Simulation summary

DFT (r2SCAN) run on tetragonal Mo6SnSi (P4/mmm) finished: bulk modulus = 235 GPa
PET-OMat-S (machine-learned potential) run on tetragonal Ag6CdGa (P4/mmm) finished: bulk modulus = 78 GPa
DFT-PBEsol run on hexagonal niobium monocarbide (NbC) (P63/mmc) finished: bulk modulus = 319 GPa [measured: NbC (Fm-3m): bulk modulus 300 GPa (ultrasonic)]
DFT-PBEsol run on orthorhombic Ti2PtSiGe (Immm) finished: bulk modulus = 172 GPa
EAM (force field) run on Ti5Co4Cu (P4/mmm) finished: bulk modulus = 126 GPa
PET-OMAD-S (machine-learned potential) run on orthorhombic Ta3AgAu (Fmm2), Fmm2 ordered phase finished: bulk modulus = 182 GPa
PET-MAD-S 1.6 (machine-learned potential) run on orthorhombic CuAgAl2Te4 (Aem2) finished: bulk modulus = 47 GPa
DFT-PBEsol run on rhombohedral Zr6Zn7 (R-3m) finished: bulk modulus = 113 GPa
SevenNet-0 (machine-learned potential) run on trigonal Ba2SrZr2HfO9 (P-3m1) finished: bulk modulus = 157 GPa
DFT (r2SCAN) run on tetragonal Pd4CoNiIn6 (I4/mmm) finished: bulk modulus = 124 GPa
DFT-PBEsol run on cubic perovskite CaNbO3 (Pm-3m) finished: bulk modulus = 192 GPa
DFT-PBEsol run on cubic Cs2NaSbBr6 (Fm-3m) finished: bulk modulus = 17 GPa
MACE-MPA-0 (machine-learned potential) run on cubic Ba4Al6O12Te (I-43m) finished: bulk modulus = 82 GPa
PET-OMAD-S (machine-learned potential) run on MgNa2SnS4 (P-42m) finished: bulk modulus = 36 GPa
SevenNet-l3i5+D3(BJ) (machine-learned potential) run on triclinic C10H8N2O2Se (P-1) finished: bulk modulus = 13 GPa
PET-OMat-S (machine-learned potential) run on tetragonal Nb2CoCu (I4/mmm) finished: bulk modulus = 175 GPa
PET-OMat-S (machine-learned potential) run on tetragonal NbCu8 (I4/mmm) finished: bulk modulus = 141 GPa
DFT (r2SCAN) run on tetragonal calcium orthogermanate (Ca2GeO4) (I4/mmm), under an applied pressure of 16 GPa finished: bulk modulus = 225 GPa
MACE-MPA-0 (machine-learned potential) run on cubic LiHfPtGa (F-43m) finished: bulk modulus = 166 GPa
PET-OMat-S (machine-learned potential) run on monoclinic Sr2Pt6Sn (C2/m) finished: bulk modulus = 118 GPa
PET-OMat-S (machine-learned potential) run on Zr2MnZn (P4/mmm) finished: bulk modulus = 127 GPa
DFT-PBEsol run on Ti2TaNbNi2Si10 (I4/mmm) finished: bulk modulus = 144 GPa
DFT-PBEsol run on Ti2TaW6 (C2/m) finished: bulk modulus = 256 GPa
hybrid DFT (HSE06) run on tetragonal Ba4BiTe2Br (I4/mmm) finished: bulk modulus = 26 GPa
DFT-PBEsol run on RuTi4Al5 (P4/mmm) finished: bulk modulus = 128 GPa
DFT (r2SCAN) run on rhombohedral Sc2SbS (R-3m), using the Sc2BiS cell parameters finished: bulk modulus = 73 GPa
PET-MAD-S 1.6 (machine-learned potential) run on Ti2V2Cu3 (P3m1) finished: bulk modulus = 141 GPa
r2SCAN+D3(BJ) run on hcp argon (P63/mmc) finished: bulk modulus = 3 GPa [measured: Ar (fcc, Fm-3m): bulk modulus 2.7 GPa]
DFT-PBEsol run on cubic Sr2CuSb (Fm-3m) finished: bulk modulus = 39 GPa
SevenNet-l3i5 (machine-learned potential) run on tetragonal Ta4P5 (I4/m) finished: bulk modulus = 125 GPa
EAM (force field) run on FePd6Ni (P4/mmm) finished: bulk modulus = 191 GPa
PET-OMAD-S (machine-learned potential) run on trigonal Y3PSb2 (P-3m1) finished: bulk modulus = 70 GPa